Relaxed structures from a DFT study of the etch step (*Si)2(*SiF)SiF → the surface without it + SiF2(g) (SiF2 leaving, with its neighbour's F; doped with As; As in place of a subsurface Si, two bonds from the site) on Si(100)-(2×1), with one F on each dimer atom

They can include metastable forms, forms that only their symmetry keeps from distorting, and reference structures, such as a clean host or a free molecule. Many lattices were held, and may come from another functional. Learned potentials proposed many of the starting structures, and made any amorphous part.

A slab (1 As, 8 F, 16 H and 55 Si atoms, net moment 1 μB), relaxed in r2SCAN+rVV10 with the first 32 atoms held:
80
Lattice="10.8715 0 0 0 10.8715 0 0 0 25" pbc="T T F"
H 0.806 0.806 6.004
H 6.24 0.804 6
H 1.912 1.912 6.004
H 7.35 1.914 6
H 3.523 3.523 6.004
H 8.957 3.522 6
H 4.63 4.63 6.004
H 10.068 4.632 6
H 0.804 6.24 6
H 6.241 6.241 6.004
H 1.914 7.35 6
H 7.348 7.348 6.004
H 3.522 8.957 6
H 8.959 8.959 6.004
H 4.632 10.068 6
H 10.066 10.066 6.004
Si 0 0 6.927
Si 5.436 0 6.927
Si 2.718 2.718 6.927
Si 8.154 2.718 6.927
Si 0 5.436 6.927
Si 5.436 5.436 6.927
Si 2.718 8.154 6.927
Si 8.154 8.154 6.927
Si 4.077 1.359 8.286
Si 9.513 1.359 8.286
Si 1.359 4.077 8.286
Si 6.795 4.077 8.286
Si 4.077 6.795 8.286
Si 9.513 6.795 8.286
Si 1.359 9.513 8.286
Si 6.795 9.513 8.286
Si 8.138 0.014 9.643
Si 5.472 2.688 9.646
Si 10.851 2.738 9.642
Si 8.174 5.407 9.636
Si 2.695 5.463 9.647
Si 0.026 8.126 9.646
Si 5.396 8.189 9.633
Si 2.728 10.867 9.64
Si 1.363 1.377 10.943
Si 4.042 4.033 10.917
Si 6.819 6.838 10.891
Si 9.521 9.508 10.931
Si 6.801 1.345 11.076
Si 9.509 4.078 11.062
Si 1.356 6.785 11.085
Si 4.07 9.531 11.056
Si 2.74 2.697 12.32
As 5.457 5.411 12.263
Si 8.167 8.145 12.272
Si 0.016 10.863 12.259
Si 2.736 8.16 12.44
Si 8.157 2.719 12.451
Si 10.867 5.408 12.465
Si 5.425 10.869 12.46
Si 9.577 1.301 13.716
Si 1.404 3.997 13.75
Si 9.468 6.833 13.736
Si 6.857 9.463 13.713
Si 1.316 9.556 13.737
Si 4.084 1.43 13.775
Si 6.704 4.026 13.806
Si 4.143 6.764 13.752
Si 2.25 0.491 14.926
Si 0.51 2.181 14.942
Si 4.781 3.341 14.943
Si 7.656 5.902 14.911
Si 5.983 7.651 14.922
Si 10.368 8.656 14.936
Si 8.662 10.372 14.908
Si 2.724 5.418 15.067
F 1.599 6.608 15.259
F 2.613 0.095 16.438
F 0.106 2.559 16.446
F 8.031 5.516 16.421
F 5.557 8.022 16.421
F 8.252 10.769 16.407
F 10.67 8.343 16.474
F 3.003 5.173 16.617

A slab (1 As, 8 F, 16 H and 55 Si atoms, net moment 1 μB), relaxed in r2SCAN+rVV10 with the first 32 atoms held:
80
Lattice="10.8715 0 0 0 10.8715 0 0 0 25" pbc="T T F"
H 0.806 0.806 6.004
H 6.24 0.804 6
H 1.912 1.912 6.004
H 7.35 1.914 6
H 3.523 3.523 6.004
H 8.957 3.522 6
H 4.63 4.63 6.004
H 10.068 4.632 6
H 0.804 6.24 6
H 6.241 6.241 6.004
H 1.914 7.35 6
H 7.348 7.348 6.004
H 3.522 8.957 6
H 8.959 8.959 6.004
H 4.632 10.068 6
H 10.066 10.066 6.004
Si 0 0 6.927
Si 5.436 0 6.927
Si 2.718 2.718 6.927
Si 8.154 2.718 6.927
Si 0 5.436 6.927
Si 5.436 5.436 6.927
Si 2.718 8.154 6.927
Si 8.154 8.154 6.927
Si 4.077 1.359 8.286
Si 9.513 1.359 8.286
Si 1.359 4.077 8.286
Si 6.795 4.077 8.286
Si 4.077 6.795 8.286
Si 9.513 6.795 8.286
Si 1.359 9.513 8.286
Si 6.795 9.513 8.286
Si 8.132 0.02 9.647
Si 5.476 2.684 9.644
Si 10.866 2.732 9.644
Si 8.175 5.405 9.637
Si 2.688 5.471 9.639
Si 0.015 8.137 9.643
Si 5.402 8.175 9.637
Si 2.73 10.865 9.64
Si 4.038 4.039 10.894
Si 6.813 6.815 10.913
Si 9.51 9.513 10.939
Si 1.381 1.377 10.961
Si 9.513 4.069 11.047
Si 4.079 9.53 11.044
Si 6.8 1.347 11.089
Si 1.347 6.796 11.071
Si 0.009 0.002 12.27
Si 2.768 2.712 12.326
As 5.443 5.379 12.28
Si 8.15 8.152 12.286
Si 10.848 5.43 12.44
Si 2.715 8.184 12.419
Si 5.404 0.006 12.464
Si 8.156 2.739 12.452
Si 9.566 1.316 13.726
Si 1.375 4.007 13.705
Si 4.134 6.794 13.706
Si 9.454 6.837 13.744
Si 6.839 9.48 13.729
Si 1.32 9.579 13.749
Si 4.134 1.483 13.801
Si 6.689 3.974 13.843
Si 2.282 0.524 14.923
Si 0.515 2.192 14.939
Si 7.634 5.881 14.907
Si 5.972 7.646 14.918
Si 10.361 8.669 14.937
Si 8.653 10.384 14.92
Si 2.69 5.449 14.987
Si 5.691 2.443 15.3
F 1.705 6.516 15.663
F 3.438 4.725 16.187
F 2.624 0.118 16.438
F 0.131 2.601 16.441
F 8.007 5.527 16.426
F 5.523 7.985 16.418
F 8.293 10.732 16.441
F 10.668 8.344 16.473

A slab (1 As, 8 F, 16 H and 55 Si atoms, net moment 1 μB), relaxed in r2SCAN+rVV10 with the first 32 atoms held:
80
Lattice="10.8715 0 0 0 10.8715 0 0 0 25" pbc="T T F"
H 0.806 0.806 6.004
H 6.24 0.804 6
H 1.912 1.912 6.004
H 7.35 1.914 6
H 3.523 3.523 6.004
H 8.957 3.522 6
H 4.63 4.63 6.004
H 10.068 4.632 6
H 0.804 6.24 6
H 6.241 6.241 6.004
H 1.914 7.35 6
H 7.348 7.348 6.004
H 3.522 8.957 6
H 8.959 8.959 6.004
H 4.632 10.068 6
H 10.066 10.066 6.004
Si 0 0 6.927
Si 5.436 0 6.927
Si 2.718 2.718 6.927
Si 8.154 2.718 6.927
Si 0 5.436 6.927
Si 5.436 5.436 6.927
Si 2.718 8.154 6.927
Si 8.154 8.154 6.927
Si 4.077 1.359 8.286
Si 9.513 1.359 8.286
Si 1.359 4.077 8.286
Si 6.795 4.077 8.286
Si 4.077 6.795 8.286
Si 9.513 6.795 8.286
Si 1.359 9.513 8.286
Si 6.795 9.513 8.286
Si 8.133 0.018 9.641
Si 5.485 2.673 9.629
Si 10.869 2.731 9.646
Si 8.184 5.399 9.649
Si 2.679 5.479 9.636
Si -0.001 8.152 9.637
Si 5.402 8.173 9.641
Si 2.736 10.855 9.657
Si 4.048 4.031 10.848
Si 6.803 6.803 10.912
Si 9.498 9.521 10.95
Si 1.384 1.384 10.965
Si 6.805 1.338 11.082
Si 9.547 4.077 11.071
Si 1.328 6.825 11.054
Si 4.067 9.492 11.076
Si 0.004 0.018 12.272
Si 2.757 2.771 12.307
As 5.383 5.389 12.26
Si 8.126 8.15 12.288
Si 8.18 2.717 12.44
Si 0.029 5.447 12.471
Si 2.702 8.127 12.468
Si 5.421 10.854 12.459
Si 4.109 1.482 13.743
Si 1.641 4.258 13.746
Si 9.439 6.836 13.736
Si 1.312 9.592 13.74
Si 9.623 1.366 13.752
Si 6.686 3.996 13.765
Si 3.843 6.482 13.78
Si 6.776 9.41 13.759
Si 2.273 0.558 14.903
Si 0.647 2.368 14.9
Si 7.593 5.879 14.879
Si 5.782 7.49 14.853
Si 10.355 8.67 14.919
Si 8.64 10.385 14.932
Si 5.819 2.307 15.137
F 2.715 8.155 15.971
F 2.623 0.185 16.43
F 0.215 2.682 16.415
F 7.949 5.516 16.403
F 5.444 7.871 16.402
F 10.718 8.274 16.439
F 8.296 10.714 16.464
F 3.247 6.155 17.257
Si 3.054 7.732 17.512

A slab (1 As, 6 F, 16 H and 54 Si atoms, net moment 1 μB), relaxed in r2SCAN+rVV10 with the first 32 atoms held:
77
Lattice="10.8715 0 0 0 10.8715 0 0 0 25" pbc="T T F"
H 0.806 0.806 6.004
H 6.24 0.804 6
H 1.912 1.912 6.004
H 7.35 1.914 6
H 3.523 3.523 6.004
H 8.957 3.522 6
H 4.63 4.63 6.004
H 10.068 4.632 6
H 0.804 6.24 6
H 6.241 6.241 6.004
H 1.914 7.35 6
H 7.348 7.348 6.004
H 3.522 8.957 6
H 8.959 8.959 6.004
H 4.632 10.068 6
H 10.066 10.066 6.004
Si 0 0 6.927
Si 5.436 0 6.927
Si 2.718 2.718 6.927
Si 8.154 2.718 6.927
Si 0 5.436 6.927
Si 5.436 5.436 6.927
Si 2.718 8.154 6.927
Si 8.154 8.154 6.927
Si 4.077 1.359 8.286
Si 9.513 1.359 8.286
Si 1.359 4.077 8.286
Si 6.795 4.077 8.286
Si 4.077 6.795 8.286
Si 9.513 6.795 8.286
Si 1.359 9.513 8.286
Si 6.795 9.513 8.286
Si 8.138 0.014 9.639
Si 5.482 2.682 9.633
Si 2.683 5.468 9.641
Si 0.012 8.139 9.64
Si 5.4 8.181 9.636
Si 2.733 10.86 9.639
Si 10.847 2.743 9.652
Si 8.191 5.398 9.658
Si 1.36 1.369 10.933
Si 4.044 4.023 10.877
Si 6.813 6.819 10.901
Si 9.505 9.51 10.939
Si 6.817 1.35 11.069
Si 9.542 4.085 11.12
Si 1.34 6.807 11.068
Si 4.074 9.524 11.057
As 5.361 5.452 12.248
Si 10.859 0.021 12.26
Si 2.744 2.706 12.292
Si 8.158 8.135 12.281
Si 2.717 8.162 12.432
Si 5.452 10.856 12.439
Si 8.13 2.735 12.478
Si 0.085 5.417 12.527
Si 4.091 1.401 13.734
Si 9.623 1.38 13.749
Si 6.831 9.433 13.729
Si 1.287 9.564 13.714
Si 6.579 4.037 13.772
Si 1.723 4.17 13.806
Si 3.899 6.625 13.791
Si 9.443 6.803 13.75
Si 2.252 0.499 14.888
Si 0.656 2.325 14.909
Si 7.563 5.89 14.884
Si 5.828 7.585 14.874
Si 10.346 8.653 14.923
Si 8.664 10.4 14.918
Si 4.585 3.343 14.998
F 2.624 0.099 16.399
F 0.226 2.639 16.424
F 7.915 5.501 16.402
F 5.468 7.985 16.385
F 10.743 8.287 16.434
F 8.249 10.778 16.422

A slab (1 As, 6 F, 16 H and 54 Si atoms, net moment 1 μB), relaxed in r2SCAN+rVV10 with the first 32 atoms held:
77
Lattice="10.8715 0 0 0 10.8715 0 0 0 25" pbc="T T F"
H 0.806 0.806 6.004
H 6.24 0.804 6
H 1.912 1.912 6.004
H 7.35 1.914 6
H 3.523 3.523 6.004
H 8.958 3.522 6
H 4.63 4.63 6.004
H 10.068 4.632 6
H 0.804 6.24 6
H 6.241 6.241 6.004
H 7.348 7.348 6.004
H 1.914 7.35 6
H 3.522 8.958 6
H 8.959 8.959 6.004
H 4.632 10.068 6
H 10.066 10.066 6.004
Si 0 0 6.927
Si 5.436 0 6.927
Si 2.718 2.718 6.927
Si 8.154 2.718 6.927
Si 0 5.436 6.927
Si 5.436 5.436 6.927
Si 2.718 8.154 6.927
Si 8.154 8.154 6.927
Si 4.077 1.359 8.286
Si 9.513 1.359 8.286
Si 1.359 4.077 8.286
Si 6.795 4.077 8.286
Si 4.077 6.795 8.286
Si 9.513 6.795 8.286
Si 1.359 9.513 8.286
Si 6.795 9.513 8.286
Si 8.138 0.016 9.64
Si 5.474 2.681 9.633
Si 10.858 2.735 9.647
Si 8.182 5.403 9.63
Si 2.688 5.475 9.64
Si 0.017 8.138 9.642
Si 5.393 8.196 9.644
Si 2.739 10.844 9.659
Si 1.377 1.374 10.947
Si 4.051 4.039 10.88
Si 6.833 6.839 10.872
Si 9.517 9.52 10.937
Si 6.794 1.337 11.07
Si 9.511 4.073 11.066
Si 1.351 6.809 11.075
Si 4.062 9.502 11.12
As 5.445 5.43 12.218
Si 2.708 2.772 12.299
Si 8.137 8.175 12.271
Si 0.022 10.868 12.267
Si 8.154 2.702 12.442
Si 10.858 5.445 12.446
Si 5.407 0.038 12.49
Si 2.749 8.071 12.517
Si 9.574 1.301 13.729
Si 1.421 4.102 13.729
Si 6.709 4.063 13.745
Si 9.459 6.867 13.717
Si 6.775 9.421 13.743
Si 1.35 9.578 13.746
Si 4.092 1.569 13.779
Si 3.977 6.421 13.84
Si 2.261 0.574 14.903
Si 0.524 2.266 14.916
Si 7.643 5.917 14.873
Si 5.838 7.531 14.878
Si 10.377 8.679 14.923
Si 8.623 10.352 14.918
Si 4.731 3.549 15.029
F 2.621 0.192 16.423
F 0.109 2.609 16.428
F 8.014 5.496 16.378
F 5.473 7.929 16.39
F 10.737 8.271 16.433
F 8.243 10.762 16.423

A slab (1 As, 6 F, 16 H and 54 Si atoms, net moment 1 μB), relaxed in r2SCAN+rVV10 with the first 32 atoms held:
77
Lattice="10.8715 0 0 0 10.8715 0 0 0 25" pbc="T T F"
H 0.806 0.806 6.004
H 6.24 0.804 6
H 1.912 1.912 6.004
H 7.35 1.914 6
H 3.523 3.523 6.004
H 8.957 3.522 6
H 4.63 4.63 6.004
H 10.068 4.632 6
H 0.804 6.24 6
H 6.241 6.241 6.004
H 1.914 7.35 6
H 7.348 7.348 6.004
H 3.522 8.957 6
H 8.959 8.959 6.004
H 4.632 10.068 6
H 10.066 10.066 6.004
Si 0 0 6.927
Si 5.436 0 6.927
Si 2.718 2.718 6.927
Si 8.154 2.718 6.927
Si 0 5.436 6.927
Si 5.436 5.436 6.927
Si 2.718 8.154 6.927
Si 8.154 8.154 6.927
Si 4.077 1.359 8.286
Si 9.513 1.359 8.286
Si 1.359 4.077 8.286
Si 6.795 4.077 8.286
Si 4.077 6.795 8.286
Si 9.513 6.795 8.286
Si 1.359 9.513 8.286
Si 6.795 9.513 8.286
Si 8.135 0.018 9.642
Si 5.485 2.675 9.63
Si 10.868 2.731 9.646
Si 8.182 5.399 9.649
Si 2.68 5.479 9.636
Si 0.002 8.15 9.636
Si 5.403 8.173 9.64
Si 2.736 10.856 9.655
Si 4.049 4.034 10.853
Si 6.804 6.806 10.914
Si 9.502 9.52 10.948
Si 1.385 1.383 10.964
Si 6.807 1.341 11.081
Si 9.546 4.077 11.069
Si 1.328 6.822 11.055
Si 4.07 9.496 11.072
Si 0.008 0.016 12.273
Si 2.758 2.769 12.305
As 5.383 5.394 12.267
Si 8.131 8.152 12.286
Si 8.181 2.718 12.442
Si 0.025 5.447 12.469
Si 2.71 8.126 12.46
Si 5.424 10.856 12.457
Si 4.112 1.483 13.74
Si 1.624 4.242 13.739
Si 9.439 6.837 13.738
Si 1.32 9.588 13.741
Si 9.623 1.362 13.752
Si 6.691 4.004 13.769
Si 3.854 6.497 13.781
Si 6.784 9.415 13.754
Si 2.278 0.558 14.904
Si 0.641 2.36 14.902
Si 7.591 5.888 14.886
Si 5.786 7.514 14.873
Si 10.36 8.669 14.923
Si 8.644 10.384 14.934
Si 5.825 2.306 15.132
F 2.635 0.168 16.422
F 0.214 2.692 16.413
F 7.953 5.513 16.404
F 5.43 7.907 16.387
F 10.741 8.275 16.432
F 8.297 10.722 16.461
